{"formula": "NaLi2AlF6", "sg": "R-3", "xc": "DFT-r2SCAN", "computed VBM–CBM gap [eV]": 8.68}